Ca2SrP2 [P-3m1]; DFT-LDA; bulk elastic modulus: 47 GPa